Relaxed structures from a DFT study of Cu on Ga's site at the threading edge (a-type) dislocation in GaN (P63mc)

They can include metastable forms and reference structures, such as a clean host or a free molecule. Learned potentials proposed many of the starting structures, and made any amorphous part.

The defect in the dipole's cell (CuGa339N340, charge +2, net moment 4 μB), relaxed in r2SCAN:
680
Lattice="27.1075 0 -0.0001 1.6682 27.6389 -0.0003 0 0 10.3674" pbc="T T T"
Ga 19.457 0.171 0
Ga 22.82 0.196 0.003
Ga 16.055 0.328 0.002
Ga 26.229 0.368 0.005
Ga 12.66 0.526 0.002
Ga 2.527 0.551 0.004
Ga 5.919 0.7 0.003
Ga 9.276 0.694 0.002
Ga 17.823 2.939 -0.001
Ga 21.138 2.892 -0.001
Ga 24.461 2.95 0
Ga 0.728 3.1 0.001
Ga 4.146 3.293 0.002
Ga 11.061 3.295 0
Ga 7.607 3.458 0.003
Ga 27.407 8.528 -0.001
Ga 3.334 8.738 0.001
Ga 24.214 13.981 -0.001
Ga 22.692 16.678 -0.001
Ga 1.527 17.164 -0.001
Ga 4.562 17.339 0
Ga 7.637 17.407 -0.001
Ga 10.713 17.368 -0.001
Ga 18.375 19.739 0.002
Ga 26.996 19.877 -0.001
Ga 15.382 19.958 -0.001
Ga 2.953 20.054 0.001
Ga 12.309 20.101 0
Ga 6.066 20.152 0
Ga 9.195 20.168 0
Ga 17.292 22.611 -0.001
Ga 4.381 22.847 0
Ga 7.614 22.911 0
Ga 10.837 22.892 -0.001
Ga 22.817 25.038 0.012
Ga 19.321 25.199 0.008
Ga 26.303 25.268 0.009
Ga 15.905 25.401 0
Ga 2.594 25.459 0.004
Ga 5.942 25.595 0.001
Ga 9.251 25.636 0.001
Ga 12.558 25.568 0
Ga 21.251 19.36 0.138
N 20.353 22.536 1.83
N 18.031 8.443 1.947
N 21.16 8.386 1.947
N 24.296 8.416 1.947
N 27.412 8.538 1.946
N 14.937 8.581 1.946
N 3.343 8.752 1.939
N 11.918 8.792 1.936
N 6.162 9.157 1.896
N 9.108 9.183 1.892
N 19.642 11.202 1.939
N 22.704 11.178 1.939
N 16.608 11.336 1.94
N 25.755 11.272 1.939
N 1.655 11.475 1.939
N 13.614 11.536 1.938
N 4.586 11.784 1.926
N 10.683 11.817 1.925
N 7.632 11.924 1.922
N 21.18 13.958 1.931
N 24.203 14.004 1.932
N 18.177 14.089 1.935
N 27.195 14.201 1.936
N 15.193 14.293 1.938
N 3.054 14.47 1.935
N 12.22 14.517 1.934
N 6.094 14.63 1.933
N 9.176 14.643 1.933
N 22.683 16.72 1.919
N 19.72 16.823 1.927
N 25.655 16.905 1.931
N 16.755 17.046 1.938
N 1.513 17.183 1.939
N 13.765 17.248 1.938
N 4.553 17.351 1.939
N 7.636 17.414 1.939
N 10.72 17.379 1.939
N 24.09 19.564 1.911
N 18.372 19.774 1.934
N 27.006 19.89 1.94
N 15.379 19.975 1.94
N 2.956 20.062 1.943
N 12.309 20.109 1.943
N 6.066 20.154 1.944
N 9.195 20.17 1.944
N 19.453 0.139 1.972
N 22.807 0.155 1.975
N 16.062 0.293 1.968
N 26.222 0.329 1.968
N 2.524 0.518 1.966
N 12.664 0.497 1.966
N 5.918 0.681 1.971
N 9.277 0.675 1.971
N 17.824 2.915 1.965
N 21.134 2.869 1.964
N 24.455 2.92 1.965
N 0.727 3.068 1.965
N 14.467 3.063 1.964
N 4.146 3.262 1.97
N 11.062 3.267 1.969
N 7.607 3.454 1.984
N 19.52 5.625 1.957
N 22.772 5.619 1.957
N 16.259 5.709 1.959
N 26.048 5.693 1.959
N 2.272 5.85 1.965
N 12.946 5.872 1.964
N 5.694 6.119 1.978
N 9.533 6.147 1.976
N 21.26 19.634 1.952
N 24.993 22.494 1.954
N 17.277 22.612 1.957
N 28.254 22.7 1.952
N 4.384 22.836 1.953
N 14.056 22.786 1.954
N 7.614 22.902 1.953
N 10.837 22.885 1.953
N 22.805 24.985 1.994
N 19.309 25.163 1.977
N 26.297 25.229 1.973
N 2.592 25.428 1.963
N 15.905 25.377 1.963
N 12.559 25.549 1.962
N 5.94 25.574 1.962
N 9.251 25.619 1.962
Ga 18.811 21.557 2.536
Ga 19.473 2.004 2.592
Ga 22.801 2.016 2.594
Ga 16.114 2.14 2.593
Ga 26.176 2.166 2.596
Ga 12.723 2.336 2.596
Ga 2.473 2.35 2.598
Ga 5.903 2.531 2.601
Ga 9.305 2.529 2.6
Ga 21.144 4.717 2.591
Ga 17.872 4.763 2.591
Ga 24.423 4.764 2.592
Ga 0.639 4.899 2.595
Ga 14.566 4.9 2.592
Ga 4.031 5.088 2.602
Ga 11.183 5.099 2.599
Ga 7.601 5.307 2.639
Ga 16.438 7.549 2.592
Ga 19.579 7.468 2.591
Ga 22.737 7.461 2.592
Ga 25.893 7.53 2.593
Ga 1.906 7.668 2.594
Ga 13.341 7.692 2.592
Ga 4.932 7.869 2.594
Ga 10.335 7.893 2.591
Ga 21.166 10.22 2.591
Ga 18.086 10.281 2.591
Ga 24.256 10.251 2.592
Ga 15.046 10.424 2.591
Ga 27.32 10.375 2.592
Ga 3.223 10.59 2.592
Ga 12.052 10.632 2.59
Ga 6.141 10.952 2.594
Ga 9.135 10.972 2.592
Ga 19.644 13.028 2.589
Ga 22.704 13 2.589
Ga 25.753 13.1 2.589
Ga 16.625 13.174 2.588
Ga 1.65 13.312 2.589
Ga 13.637 13.38 2.588
Ga 4.614 13.599 2.592
Ga 10.667 13.63 2.591
Ga 7.639 13.725 2.592
Ga 21.176 15.766 2.585
Ga 24.219 15.815 2.587
Ga 18.173 15.917 2.584
Ga 27.217 16.028 2.589
Ga 15.197 16.133 2.587
Ga 3.079 16.298 2.591
Ga 12.207 16.344 2.59
Ga 6.11 16.449 2.592
Ga 9.17 16.463 2.591
Ga 22.648 18.52 2.575
Ga 19.774 18.653 2.572
Ga 25.646 18.71 2.594
Ga 16.811 18.88 2.589
Ga 1.484 19.016 2.591
Ga 13.803 19.082 2.588
Ga 4.537 19.178 2.591
Ga 7.635 19.242 2.59
Ga 10.735 19.208 2.59
Ga 26.737 21.702 2.593
Ga 15.608 21.796 2.58
Ga 2.811 21.886 2.589
Ga 12.415 21.938 2.587
Ga 6.017 21.984 2.589
Ga 9.219 22.001 2.588
Ga 21.012 24.226 2.563
Ga 24.645 24.298 2.607
Ga 17.531 24.432 2.581
Ga 28.062 24.519 2.594
Ga 14.182 24.616 2.587
Ga 4.303 24.666 2.591
Ga 7.604 24.736 2.59
Ga 10.885 24.72 2.59
Ga 22.801 26.889 2.597
Ga 19.387 27.019 2.591
Ga 26.228 27.067 2.597
Ga 15.981 27.212 2.592
Ga 2.531 27.258 2.595
Ga 5.919 27.412 2.594
Ga 12.601 27.391 2.593
Ga 9.262 27.462 2.594
Ga 7.642 8.424 2.718
Ga 23.807 21.232 2.713
N 16.442 7.544 4.537
N 19.58 7.467 4.539
N 22.737 7.462 4.54
N 25.891 7.531 4.538
N 1.901 7.664 4.534
N 13.35 7.683 4.532
N 4.919 7.854 4.525
N 10.354 7.874 4.522
N 7.647 8.142 4.514
N 21.166 10.211 4.533
N 24.262 10.241 4.533
N 18.08 10.266 4.533
N 15.037 10.403 4.532
N 27.332 10.358 4.533
N 3.239 10.57 4.53
N 12.04 10.611 4.529
N 6.16 10.906 4.511
N 9.121 10.928 4.508
N 19.636 13.009 4.527
N 22.709 12.985 4.527
N 16.609 13.15 4.528
N 25.771 13.08 4.528
N 1.67 13.291 4.529
N 13.62 13.356 4.53
N 4.634 13.571 4.523
N 10.652 13.603 4.522
N 7.641 13.7 4.519
N 21.174 15.74 4.518
N 24.24 15.788 4.519
N 18.154 15.886 4.521
N 27.228 16.014 4.527
N 15.188 16.113 4.53
N 3.093 16.276 4.529
N 12.197 16.323 4.529
N 6.116 16.431 4.528
N 9.167 16.445 4.528
N 22.695 18.449 4.49
N 19.741 18.588 4.499
N 25.619 18.718 4.523
N 16.828 18.871 4.53
N 1.476 19.001 4.535
N 13.809 19.067 4.534
N 4.536 19.168 4.535
N 7.635 19.233 4.535
N 10.737 19.197 4.535
N 23.521 21.338 4.545
N 18.885 21.571 4.517
N 15.64 21.794 4.544
N 2.794 21.889 4.546
N 12.428 21.938 4.544
N 6.013 21.988 4.544
N 9.223 22.004 4.544
N 21.001 24.204 4.545
N 19.471 2.02 4.559
N 22.802 2.035 4.559
N 16.113 2.165 4.557
N 26.178 2.198 4.556
N 2.476 2.388 4.56
N 12.722 2.367 4.56
N 5.906 2.559 4.57
N 9.303 2.555 4.57
N 21.144 4.729 4.55
N 17.873 4.776 4.55
N 24.423 4.782 4.55
N 0.638 4.926 4.552
N 14.568 4.921 4.552
N 4.034 5.123 4.563
N 11.183 5.13 4.562
N 7.608 5.325 4.597
N 26.677 21.707 4.551
N 24.629 24.323 4.573
N 17.548 24.451 4.556
N 28.051 24.539 4.558
N 14.192 24.632 4.553
N 4.299 24.685 4.553
N 10.889 24.734 4.552
N 7.605 24.752 4.552
N 22.796 26.895 4.572
N 19.39 27.04 4.561
N 26.227 27.099 4.562
N 15.984 27.24 4.558
N 2.531 27.291 4.558
N 5.921 27.44 4.559
N 12.602 27.415 4.559
N 9.264 27.485 4.559
Ga 19.457 0.173 5.19
Ga 22.817 0.189 5.187
Ga 16.052 0.331 5.187
Ga 26.227 0.367 5.188
Ga 12.659 0.527 5.186
Ga 2.527 0.551 5.187
Ga 5.919 0.7 5.186
Ga 9.276 0.693 5.186
Ga 17.824 2.939 5.183
Ga 21.137 2.891 5.184
Ga 24.459 2.947 5.184
Ga 0.727 3.099 5.185
Ga 14.466 3.09 5.183
Ga 4.146 3.292 5.185
Ga 11.061 3.295 5.184
Ga 7.607 3.458 5.187
Ga 19.523 5.634 5.18
Ga 22.771 5.63 5.181
Ga 16.265 5.717 5.178
Ga 26.043 5.705 5.18
Ga 2.263 5.859 5.178
Ga 12.954 5.877 5.175
Ga 5.695 6.129 5.177
Ga 9.527 6.157 5.173
Ga 18.034 8.434 5.181
Ga 21.16 8.38 5.181
Ga 24.295 8.41 5.182
Ga 27.407 8.527 5.183
Ga 14.944 8.566 5.181
Ga 3.334 8.738 5.184
Ga 11.93 8.775 5.182
Ga 6.193 9.115 5.172
Ga 9.084 9.141 5.169
Ga 19.637 11.185 5.182
Ga 22.706 11.162 5.182
Ga 16.601 11.316 5.181
Ga 25.763 11.255 5.183
Ga 1.663 11.458 5.182
Ga 13.609 11.517 5.18
Ga 4.605 11.763 5.18
Ga 10.669 11.796 5.179
Ga 7.635 11.909 5.18
Ga 21.177 13.93 5.182
Ga 24.217 13.976 5.183
Ga 18.161 14.059 5.181
Ga 27.212 14.183 5.181
Ga 15.179 14.271 5.179
Ga 3.074 14.451 5.181
Ga 12.204 14.498 5.181
Ga 6.104 14.618 5.182
Ga 9.171 14.633 5.181
Ga 22.7 16.661 5.186
Ga 19.701 16.76 5.183
Ga 25.665 16.897 5.181
Ga 16.745 17.024 5.18
Ga 1.528 17.165 5.183
Ga 13.754 17.229 5.183
Ga 4.562 17.339 5.183
Ga 7.637 17.407 5.183
Ga 10.714 17.368 5.183
Ga 24.05 19.601 5.173
Ga 18.402 19.753 5.186
Ga 26.996 19.877 5.185
Ga 15.387 19.958 5.187
Ga 2.953 20.054 5.185
Ga 12.312 20.1 5.184
Ga 6.066 20.152 5.184
Ga 9.196 20.167 5.184
Ga 20.41 22.52 5.217
Ga 24.931 22.486 5.177
Ga 17.291 22.624 5.182
Ga 28.236 22.706 5.181
Ga 4.38 22.847 5.183
Ga 14.066 22.792 5.182
Ga 7.615 22.91 5.183
Ga 10.84 22.891 5.183
Ga 22.832 25.026 5.199
Ga 19.283 25.219 5.187
Ga 26.304 25.266 5.194
Ga 15.897 25.405 5.186
Ga 2.593 25.457 5.188
Ga 5.942 25.594 5.185
Ga 9.251 25.635 5.184
Ga 12.557 25.567 5.184
Ga 21.263 19.286 5.304
N 2.524 0.518 7.15
N 17.825 2.913 7.148
N 21.134 2.868 7.148
N 24.455 2.92 7.148
N 0.727 3.069 7.148
N 14.469 3.059 7.148
N 19.52 5.625 7.141
N 22.771 5.619 7.141
N 16.259 5.708 7.143
N 26.048 5.693 7.143
N 2.272 5.85 7.148
N 12.947 5.871 7.148
N 18.032 8.443 7.131
N 21.16 8.386 7.131
N 24.296 8.417 7.131
N 27.411 8.538 7.13
N 14.937 8.581 7.129
N 3.343 8.752 7.123
N 11.919 8.791 7.12
N 6.162 9.157 7.079
N 9.108 9.183 7.076
N 19.642 11.203 7.123
N 22.703 11.179 7.123
N 16.608 11.337 7.124
N 25.755 11.274 7.123
N 1.654 11.475 7.122
N 13.614 11.536 7.122
N 4.586 11.784 7.11
N 10.684 11.817 7.108
N 7.632 11.924 7.106
N 21.18 13.962 7.115
N 24.201 14.008 7.116
N 18.177 14.091 7.118
N 27.195 14.201 7.119
N 15.194 14.293 7.121
N 3.054 14.47 7.119
N 12.22 14.517 7.118
N 6.094 14.629 7.117
N 9.176 14.643 7.116
N 22.68 16.733 7.107
N 19.719 16.828 7.112
N 25.654 16.907 7.113
N 16.756 17.046 7.118
N 1.512 17.184 7.123
N 13.765 17.249 7.122
N 4.552 17.35 7.123
N 7.636 17.414 7.123
N 10.721 17.379 7.122
N 21.251 19.623 7.106
N 24.087 19.569 7.089
N 18.372 19.78 7.109
N 27.006 19.89 7.125
N 15.379 19.975 7.125
N 2.956 20.062 7.127
N 12.31 20.109 7.127
N 6.067 20.154 7.128
N 9.196 20.17 7.128
N 20.404 22.489 7.119
N 25.003 22.498 7.129
N 17.287 22.608 7.132
N 28.258 22.701 7.134
N 4.385 22.836 7.136
N 14.059 22.785 7.135
N 7.615 22.902 7.136
N 10.837 22.885 7.136
N 2.593 25.429 7.146
N 15.907 25.373 7.147
N 12.56 25.549 7.145
N 5.941 25.574 7.145
N 9.251 25.619 7.146
N 19.454 0.135 7.158
N 22.808 0.154 7.155
N 16.067 0.284 7.151
N 26.223 0.33 7.151
N 12.665 0.495 7.15
N 5.919 0.681 7.154
N 9.277 0.675 7.154
N 4.146 3.262 7.153
N 11.062 3.266 7.153
N 7.607 3.454 7.167
N 5.694 6.119 7.162
N 9.534 6.147 7.16
N 22.809 24.977 7.171
N 19.321 25.138 7.153
N 26.3 25.23 7.157
Ga 19.473 2.003 7.779
Ga 22.802 2.016 7.778
Ga 16.116 2.136 7.779
Ga 26.177 2.166 7.779
Ga 12.724 2.335 7.78
Ga 2.473 2.351 7.782
Ga 5.903 2.531 7.785
Ga 9.305 2.529 7.784
Ga 21.144 4.717 7.776
Ga 17.872 4.762 7.775
Ga 24.423 4.764 7.776
Ga 0.639 4.899 7.778
Ga 14.566 4.898 7.776
Ga 4.031 5.088 7.785
Ga 11.184 5.098 7.783
Ga 7.601 5.307 7.822
Ga 16.439 7.548 7.775
Ga 19.579 7.468 7.775
Ga 22.737 7.461 7.775
Ga 25.893 7.53 7.776
Ga 1.906 7.668 7.778
Ga 13.341 7.691 7.776
Ga 4.932 7.87 7.778
Ga 10.335 7.893 7.774
Ga 21.166 10.221 7.775
Ga 18.087 10.281 7.775
Ga 24.256 10.251 7.775
Ga 15.047 10.424 7.775
Ga 27.32 10.375 7.776
Ga 3.223 10.59 7.775
Ga 12.052 10.632 7.773
Ga 6.141 10.952 7.777
Ga 9.135 10.972 7.776
Ga 19.645 13.029 7.773
Ga 22.703 13.002 7.773
Ga 25.752 13.102 7.774
Ga 16.626 13.174 7.772
Ga 1.649 13.313 7.773
Ga 13.637 13.38 7.771
Ga 4.614 13.599 7.776
Ga 10.667 13.63 7.775
Ga 7.639 13.725 7.776
Ga 21.176 15.769 7.771
Ga 24.217 15.82 7.773
Ga 18.172 15.918 7.77
Ga 27.216 16.029 7.773
Ga 15.197 16.133 7.771
Ga 3.079 16.298 7.775
Ga 12.207 16.344 7.774
Ga 6.11 16.449 7.775
Ga 9.17 16.463 7.775
Ga 22.651 18.533 7.774
Ga 19.766 18.655 7.767
Ga 25.645 18.71 7.776
Ga 16.81 18.878 7.772
Ga 1.484 19.016 7.776
Ga 13.802 19.081 7.774
Ga 4.537 19.178 7.775
Ga 7.635 19.242 7.774
Ga 10.735 19.208 7.774
Ga 18.789 21.545 7.792
Ga 26.744 21.704 7.78
Ga 15.607 21.795 7.77
Ga 2.813 21.886 7.773
Ga 12.415 21.938 7.771
Ga 6.018 21.984 7.772
Ga 9.22 22.001 7.772
Ga 21.036 24.229 7.833
Ga 24.653 24.297 7.797
Ga 17.53 24.427 7.778
Ga 28.065 24.52 7.779
Ga 14.182 24.615 7.774
Ga 4.304 24.666 7.775
Ga 7.605 24.736 7.774
Ga 10.885 24.719 7.774
Ga 22.806 26.889 7.785
Ga 19.393 27.01 7.785
Ga 26.23 27.068 7.782
Ga 15.982 27.21 7.778
Ga 2.532 27.258 7.779
Ga 5.919 27.412 7.778
Ga 12.601 27.39 7.777
Ga 9.262 27.462 7.778
Ga 7.642 8.425 7.902
Ga 23.838 21.234 7.91
N 19.471 2.023 9.743
N 22.807 2.043 9.742
N 16.112 2.166 9.74
N 26.18 2.2 9.74
N 2.477 2.388 9.744
N 12.722 2.367 9.744
N 21.145 4.731 9.734
N 17.873 4.777 9.734
N 24.425 4.785 9.734
N 0.638 4.927 9.736
N 14.568 4.921 9.735
N 4.034 5.124 9.747
N 11.183 5.13 9.746
N 16.442 7.545 9.721
N 19.58 7.467 9.723
N 22.737 7.463 9.723
N 25.891 7.532 9.722
N 1.901 7.664 9.717
N 13.35 7.683 9.716
N 4.919 7.855 9.709
N 10.354 7.874 9.705
N 7.647 8.142 9.697
N 21.166 10.212 9.717
N 24.262 10.242 9.717
N 18.08 10.267 9.717
N 15.037 10.403 9.716
N 27.331 10.36 9.716
N 3.239 10.57 9.714
N 12.039 10.61 9.712
N 6.16 10.905 9.694
N 9.121 10.928 9.692
N 19.636 13.01 9.711
N 22.709 12.987 9.711
N 25.769 13.083 9.711
N 16.61 13.15 9.712
N 1.67 13.29 9.713
N 13.619 13.353 9.713
N 4.634 13.571 9.707
N 10.651 13.602 9.706
N 7.641 13.7 9.703
N 21.173 15.742 9.701
N 24.234 15.796 9.703
N 18.157 15.889 9.706
N 27.229 16.012 9.711
N 15.182 16.105 9.713
N 3.093 16.276 9.713
N 12.195 16.322 9.713
N 6.116 16.431 9.712
N 9.166 16.445 9.711
N 22.674 18.473 9.684
N 19.748 18.598 9.69
N 25.624 18.71 9.705
N 16.808 18.847 9.711
N 1.478 19.001 9.718
N 13.802 19.065 9.718
N 4.536 19.168 9.719
N 7.634 19.233 9.719
N 10.734 19.196 9.719
N 23.573 21.325 9.728
N 18.777 21.511 9.73
N 26.691 21.71 9.736
N 15.616 21.796 9.729
N 2.799 21.889 9.73
N 12.42 21.939 9.728
N 6.014 21.988 9.728
N 9.22 22.004 9.727
N 17.551 24.45 9.743
N 28.054 24.541 9.742
N 14.19 24.633 9.737
N 4.3 24.686 9.737
N 10.888 24.735 9.735
N 7.605 24.752 9.735
N 19.384 27.043 9.746
N 26.23 27.103 9.746
N 15.983 27.24 9.742
N 2.532 27.292 9.742
N 5.922 27.441 9.743
N 12.601 27.416 9.742
N 9.264 27.485 9.743
N 5.906 2.56 9.754
N 9.303 2.555 9.753
N 7.608 5.325 9.781
N 21.046 24.307 9.772
N 24.634 24.329 9.76
N 22.813 26.92 9.756
Cu 20.308 22.575 10.284
Ga 14.466 3.09 10.366
Ga 19.523 5.634 10.364
Ga 22.772 5.63 10.364
Ga 16.265 5.717 10.362
Ga 26.044 5.706 10.363
Ga 2.263 5.86 10.362
Ga 12.954 5.877 10.359
Ga 5.695 6.13 10.36
Ga 9.527 6.157 10.357
Ga 18.034 8.434 10.365
Ga 21.16 8.381 10.365
Ga 24.295 8.411 10.365
Ga 14.944 8.566 10.365
Ga 11.93 8.775 10.366
Ga 6.193 9.115 10.356
Ga 9.083 9.141 10.353
Ga 19.638 11.185 10.365
Ga 22.706 11.164 10.366
Ga 16.601 11.316 10.365
Ga 25.762 11.256 10.366
Ga 1.663 11.457 10.365
Ga 13.608 11.515 10.364
Ga 4.604 11.763 10.364
Ga 10.669 11.796 10.363
Ga 7.634 11.909 10.364
Ga 21.177 13.933 10.366
Ga 18.163 14.06 10.364
Ga 27.212 14.182 10.365
Ga 15.177 14.267 10.363
Ga 3.073 14.451 10.365
Ga 12.204 14.497 10.364
Ga 6.103 14.618 10.365
Ga 9.171 14.633 10.365
Ga 19.706 16.771 10.366
Ga 25.666 16.894 10.366
Ga 16.738 17.015 10.366
Ga 13.752 17.228 10.366
Ga 24.058 19.598 10.36
Ga 24.94 22.49 10.365
Ga 28.242 22.708 10.366
Ga 14.058 22.792 10.366
